Simulation summary

r2SCAN molecular dynamics gives one impact of a neutral 15 eV Ar atom on bare Cu(111) (incident along the normal, aimed at a point 0.1 Å from the highest Cu atom, on a line that passes 0.10 Å from Cu at the top and 1.36 Å from Cu 2.1 Å below the top, slab at 0 K) (remark: not checked against measurements; one trajectory, not a mean) a substrate broken-bond count (final state) of 0.00. r2SCAN molecular dynamics gives one impact of a neutral 5 eV H atom on p(2×2)-reconstructed clean Si(100) with buckled dimers (incident along the normal, on a line that passes 1.79 Å from Si at the top and 0.84 Å from Si 1.4 Å below the top, slab at 0 K) (remark: not checked against measurements; the slab is thin for this impact; one trajectory, not a mean) a substrate broken-bond count (final state) of 0.00. r2SCAN molecular dynamics predicts that one impact of a neutral 8 eV He atom on clean W(100) (incident along the normal, on a line that passes 1.27 Å from W at the top and 1.01 Å from W 1.5 Å below the top, slab at 0 K) (remark: not checked against measurements; one trajectory, not a mean) has a substrate broken-bond count (final state) of 0.00. r2SCAN molecular dynamics gives one impact of a neutral 15 eV Ar atom on clean Mo(110) (incident along the normal, aimed at a point 0.1 Å from the middle of the widest gap between the top atoms, on a line that passes 1.56 Å from Mo at the top and 1.72 Å from Mo at the top, slab at 0 K) (remark: not checked against measurements; one trajectory, not a mean) a substrate broken-bond count (final state) of 0.00. r2SCAN molecular dynamics predicts that one impact of a neutral 6.8 eV Xe atom on bare Pt(111) (incident at 45° from the normal, on a line that passes 1.72 Å from Pt at the top and 1.99 Å from Pt at the top, slab at 0 K) (remark: not checked against measurements; one trajectory, not a mean) has a substrate broken-bond count (final state) of 0.00. RPBE molecular dynamics gives one impact of a neutral 14 eV Ar atom on graphite(0001) (incident at 60° from the normal, on a line that passes 1.38 Å from C at the top and 1.31 Å from C at the top, slab at 0 K) (remark: not checked against measurements; the slab relaxed to another structure in this functional; one trajectory, not a mean) a substrate broken-bond count (final state) of 0.00.